Compound	Symmetry	System	Functional	Remark	Energy relative to the unstrained cell [meV/atom]
Ti2SiGe	Pmmm	-0.75% biaxial strain in the (001) plane	PBEsol	doubtful	1.765